formula	functional	remark	formation energy (against CH4(g), SiH4(g), HI(g) and H2(g)) [eV]
cyclo[C(CH₃)(SiI)CHCHCHCH] adsorbed on Sc/Si-terminated ScSi(010) (axes c < a < b)	optB88-vdW//rev-vdW-DF2	the same calculation in rev-vdW-DF2 missed its lab check; some starts fell apart, so it may be short-lived	4.96